First-principles data

| compound | space group | system | functional | CBM depth below vacuum [eV] |
|---|---|---|---|---|
| AgCuS | Cmcm | (010) surface, 6.7 Å film | r2SCAN meta-GGA | 4.28 |